{"compound": "ordered Hf0.5Zr0.5SeTe", "space_group": "P3m1", "system": "neutral zirconium vacancy defect (site 1 of 2), 48-atom cell", "method": "HISS", "remark": "doubtful: the cell, or its vacuum, may be too small for this result", "electronic DOS in a window of about ±0.4 eV centered on the Fermi energy [states/eV per atom]": 0.092}